First-principles data

Zr2AgNi3In2 (P-4m2) was studied in WC, where its D(E) averaged from about 0.2 eV below to about 0.2 eV above EF equals 0.674 states/eV per atom.
Li3Cu7 (C2/m) (in the unit cell of Au3Cu7) was studied in PBEsol, where its D(E) averaged from about 0.2 eV below to about 0.2 eV above EF equals 0.326 states/eV per atom.
Within TM, CaNbB4 (P6/mmm) is found to have a D(E) averaged from about 0.2 eV below to about 0.2 eV above EF of 0.323 states/eV per atom.
Within rev-vdW-DF2, Mo2ReSSe5 (Cm) (at 2 GPa) is found to have a D(E) averaged from about 0.2 eV below to about 0.2 eV above EF of 0.436 states/eV per atom.